1. Ba1 Be1 H1 P1 in P3m1, trigonal: r2SCAN meta-GGA mass per unit volume 4.253 g/cm³, average nearest-neighbour interatomic distance 1.926 Å, unit-cell parameter a 4.020 Å, length of lattice vector c 4.975 Å, mean distance between the barium site and the 3 closest atoms 2.451 Å
2. Co2 Ni1 Pt1 Ru2 in P4/mmm, tetragonal: PBEsol+DMFT calculated VBM–CBM gap 0.0 eV